## hexagonal La3Ni4Ge2 in P-62m, hexagonal
r2SCAN results
volume: 20.5 Å³/atom

## trigonal Sn4TeSe7 in P3m1, trigonal
r2SCAN+rVV10 results
energy of formation: -0.40 eV/atom

## hexagonal BaNdO(BO3) in P-6m2, hexagonal
r2SCAN results
hydrostatic piezoelectric coefficient: 0.0 pC/N
largest piezoelectric shear coefficient: 58.4 pC/N
largest coupling of a shear thickness vibration: 29.9 %

## RbAlCl4 in Fddd
r2SCAN+rVV10 results
density: 2.21 g/cm³
energy above competing phases: 29 meV/atom
cohesive energy: 3.71 eV/atom